DFT results

formula  symmetry  system  method  remark  result
V5Ru  Cmmm  -  MS-PBEl  -  DOS within ~0.4 eV of E_F 1.037 states/eV per atom
TaNbV2Cr2  Imm2  1 + 1 superlattice  WC  -  DOS within ~0.4 eV of E_F 0.625 states/eV per atom
discandium carbide  P-3m1, trigonal  -  HSEsol  -  DOS within ~0.4 eV of E_F 0.554 states/eV per atom
Sc6Ru4FeCo  P4/mmm, tetragonal  1/1 superlattice  PBEsol+SOC  doubtful  DOS within ~0.4 eV of E_F 0.877 states/eV per atom
ScCu2Ga3  P6/mmm, hexagonal  -  r²SCAN  -  DOS within ~0.4 eV of E_F 0.284 states/eV per atom
ZrTiGaC  Pm, monoclinic  1/1 superlattice  SG4  -  DOS within ~0.4 eV of E_F 0.464 states/eV per atom
Hf2Zr2FeCoNi2  Amm2, orthorhombic  1/1 superlattice  r²SCAN+rVV10  -  DOS within ~0.4 eV of E_F 0.791 states/eV per atom
Pt2NiGa  I4/mmm, tetragonal  -  r²SCAN  -  DOS within ~0.4 eV of E_F 0.706 states/eV per atom; near-E_F spin polarization -61.51 %; largest on-site spin moment 0.740 μB
VPdPt  Pmmn, orthorhombic  2/2 superlattice  vdW-DF3-opt2  -  DOS within ~0.4 eV of E_F 0.792 states/eV per atom
Sc4As2BiSb  R-3m, rhombohedral  1/1 superlattice  DFT-LDA  -  DOS within ~0.4 eV of E_F 0.259 states/eV per atom
Pt2Cu3Ag3  R-3m, rhombohedral  2/2 superlattice  r²SCAN  -  DOS within ~0.4 eV of E_F 0.343 states/eV per atom
ordered Ir2Si0.5Ge0.5  Pmc21, orthorhombic  1/1 superlattice  optB86b-vdW  -  DOS within ~0.4 eV of E_F 0.530 states/eV per atom
Ti2PdIrSiGe  Pm, monoclinic  1/1 superlattice  DFT-LDA  -  DOS within ~0.4 eV of E_F 0.668 states/eV per atom
TaNbMo6  P4/mmm  1 + 1 superlattice  rSCAN  -  DOS within ~0.4 eV of E_F 0.484 states/eV per atom
Ba2NiPtRu2Ge4  P-4m2  2 + 2 superlattice  GGA-PBEsol  -  DOS within ~0.4 eV of E_F 0.422 states/eV per atom
Hf2Ni3CuGa2  P3m1, trigonal  -  GGA-PBEsol  -  DOS within ~0.4 eV of E_F 0.516 states/eV per atom
beta-divanadium nitride  -  -  r²SCAN+rVV10  -  DOS within ~0.4 eV of E_F 0.568 states/eV per atom
AuAlSn  P42/mmc, tetragonal  1/1 superlattice  GGA-PBEsol  -  DOS within ~0.4 eV of E_F 0.287 states/eV per atom; arithmetic mean of the Voigt and Reuss shear moduli 15.96 GPa; VRH Young's modulus 45.09 GPa; Hill-averaged Poisson ratio 0.413; longitudinal acoustic velocity (polycrystalline average) 3.487 km/s; shear sound speed (polycrystalline) 1.344 km/s
Ti2GaO  P63/mmc, hexagonal  -  BEEF-vdW  -  DOS within ~0.4 eV of E_F 0.665 states/eV per atom
Ag2SnAsP  P2/m, monoclinic  1/1 superlattice  GGA-PBEsol  doubtful: the k-mesh, or the interpolation on it, may be too coarse  DOS within ~0.4 eV of E_F 0.399 states/eV per atom
CaPd2SiP  I4mm  -  LAK  -  DOS within ~0.4 eV of E_F 0.402 states/eV per atom
ordered CaAl2Sn0.5Ge0.5  Cmmm, orthorhombic  -  WC  -  DOS within ~0.4 eV of E_F 0.433 states/eV per atom
Ni2Pd2Si  Cmmm, orthorhombic  3/3 superlattice  GGA-PBEsol  -  DOS within ~0.4 eV of E_F 0.793 states/eV per atom
SrAg2Pd  Cmcm, orthorhombic  -  GGA-PBEsol  -  DOS within ~0.4 eV of E_F 0.350 states/eV per atom